amorphous HfO$_{2}$ bearing 6.7 OH groups per square nanometer, surface O atom (bonded to 2 Hf, and to Hf of the adsorbate; 2.0 Å below the adsorbate-free surface's top heavy atom) beside the adsorbed product of the step O-H* + O-HfCl3* → (O)2HfCl2* + HCl (earlier: HfCl4 binds at O-H and loses Cl as HCl), 0.84 nm⁻² coverage
functional: r2SCAN+rVV10
remark: one small patch, and a learned potential made the glass; the product may have lower forms
shortest bond length O-Hf: 2.01 Å
longest bond length O-Hf: 2.04 Å
bond length O-Hf (to the adsorbate): 2.24 Å